Simulation summary

Task: estimate the HSE result for an Al₄Ca(100) slab (space group I4/mmm, No. 139) (8.6 Å film) (remark: doubtful).
Answer: density of states within about 0.2 eV of the Fermi energy 0.319 states/eV per atom